Simulation summary

## MnNi2InN [P4/mmm]
DFT-r2SCAN results
In 5p orbital occupancy per atom: 2.4
occupied In 5p band center relative to the Fermi level: -3.89 eV
N 2p orbital occupancy per atom: 4.3
occupied N 2p band center relative to the Fermi level: -6.24 eV

## TmCo5P3 [Pnma]
DFT-r2SCAN results
Tm 5d orbital occupancy per atom: 2.5
Co 3d orbital occupancy per atom: 7.9
occupied Co 3d band center relative to the Fermi level: -2.17 eV
P 3p orbital occupancy per atom: 3.7
occupied P 3p band center relative to the Fermi level: -5.36 eV

## K2CuSb [Cmcm]
r2SCAN+rVV10 results
K 3p orbital occupancy per atom: 6.0
band center ε_3p − E_VBM of occupied K states: -14.78 eV
Cu 3d orbital occupancy per atom: 9.8
band center ε_3d − E_VBM of occupied Cu states: -1.88 eV
Sb 5s orbital occupancy per atom: 1.7
band center ε_5s − E_VBM of occupied Sb states: -8.46 eV

## C13H13Cl2CuN3OS [P-1]
r2SCAN+rVV10 results
N 2p orbital occupancy per atom: 3.4
band center ε_2p − E_VBM of occupied N states: -6.10 eV
H 1s orbital occupancy per atom: 0.6
band center ε_1s − E_VBM of occupied H states: -6.39 eV
Cu 3d orbital occupancy per atom: 9.3
band center ε_3d − E_VBM of occupied Cu states: -2.67 eV

## K2PtTe2 [Immm]
r2SCAN+rVV10 results
Te 5p orbital occupancy per atom: 4.7
band center ε_5p − E_VBM of occupied Te states: -2.39 eV

## In2Te2Se [Cc]
r2SCAN+rVV10 results
In 5s orbital occupancy per atom: 1.1
band center ε_5s − E_VBM of occupied In states: -5.86 eV
In 5p orbital occupancy per atom: 1.7
Te 5s orbital occupancy per atom: 1.7
band center ε_5s − E_VBM of occupied Te states: -10.81 eV
Te 5p orbital occupancy per atom: 4.3

## C28H24Cu2N6O12 [P-1]
r2SCAN+rVV10 results
N 2p orbital occupancy per atom: 3.0
band center ε_2p − E_VBM of occupied N states: -5.87 eV
H 1s orbital occupancy per atom: 0.6
band center ε_1s − E_VBM of occupied H states: -6.08 eV
Cu 3d orbital occupancy per atom: 9.2
band center ε_3d − E_VBM of occupied Cu states: -2.01 eV

## Na14Ba14CaN6 [Fm-3m]
DFT-r2SCAN results
Ba 5p orbital occupancy per atom: 6.0
occupied Ba 5p band center relative to the Fermi level: -14.16 eV
N 2p orbital occupancy per atom: 4.7
occupied N 2p band center relative to the Fermi level: -2.07 eV

## Ca2ScIr7P3 [Cm]
DFT-r2SCAN results
Sc 3d orbital occupancy per atom: 1.9
occupied Sc 3d band center relative to the Fermi level: -2.55 eV
Ir 5d orbital occupancy per atom: 8.0
occupied Ir 5d band center relative to the Fermi level: -2.85 eV
P 3p orbital occupancy per atom: 3.7
occupied P 3p band center relative to the Fermi level: -5.10 eV

## Ca2Ni2Zn [Immm]
DFT-r2SCAN results
Ni 3d orbital occupancy per atom: 9.1
occupied Ni 3d band center relative to the Fermi level: -1.51 eV
Zn 3d orbital occupancy per atom: 10
occupied Zn 3d band center relative to the Fermi level: -7.25 eV

## Ba2Rh3Bi5 [Ibam]
r2SCAN+rVV10 results
Ba 5p orbital occupancy per atom: 6.0
occupied Ba 5p band center relative to the Fermi level: -13.91 eV
Rh 4d orbital occupancy per atom: 8.6
occupied Rh 4d band center relative to the Fermi level: -2.21 eV
Bi 6s orbital occupancy per atom: 1.8
occupied Bi 6s band center relative to the Fermi level: -11.24 eV

## Ga7Al2 [P-31m]
DFT-r2SCAN results
Ga 4s orbital occupancy per atom: 1.2
occupied Ga 4s band center relative to the Fermi level: -5.29 eV
Ga 4p orbital occupancy per atom: 1.8
occupied Ga 4p band center relative to the Fermi level: -4.61 eV
Al 3p orbital occupancy per atom: 1.8
occupied Al 3p band center relative to the Fermi level: -4.75 eV

## Na2NpF8 [I4/mmm]
r2SCAN+U results
Np 6d orbital occupancy per atom: 1.3
band center ε_6d − E_VBM of occupied Np states: -3.78 eV
Np 5f orbital occupancy per atom: 3.2
band center ε_5f − E_VBM of occupied Np states: -2.11 eV
F 2p orbital occupancy per atom: 5.4
band center ε_2p − E_VBM of occupied F states: -2.30 eV

## TaMo4 [I4/mmm]
DFT-r2SCAN results
Ta 5d orbital occupancy per atom: 3.8
occupied Ta 5d band center relative to the Fermi level: -2.56 eV
Mo 4d orbital occupancy per atom: 5.2
occupied Mo 4d band center relative to the Fermi level: -2.73 eV

## V6RhGe [Pm-3]
DFT-r2SCAN results
V 3d orbital occupancy per atom: 4.0
occupied V 3d band center relative to the Fermi level: -1.80 eV
Rh 4d orbital occupancy per atom: 8.1
occupied Rh 4d band center relative to the Fermi level: -3.82 eV
Ge 4s orbital occupancy per atom: 1.4
occupied Ge 4s band center relative to the Fermi level: -9.94 eV

## Na3Sn2Cl7 [Cmc21]
r2SCAN+rVV10 results
Sn 5s orbital occupancy per atom: 1.9
band center ε_5s − E_VBM of occupied Sn states: -4.69 eV
Sn 5p orbital occupancy per atom: 1.4
Cl 3p orbital occupancy per atom: 5.6
band center ε_3p − E_VBM of occupied Cl states: -2.76 eV